monolayer MoS2 with 5.7 H per nm² adsorbed, in-plane supercell area: 1.40 nm2 | r2SCAN+rVV10 (remark: a rebuilt layer, which a real surface needn't reach; from a provisional projection; its electronic state is in doubt) | mean ICOHP of remaining sulfur–molybdenum back bonds after the modification at surface S attached to 1 added H -2.62 eV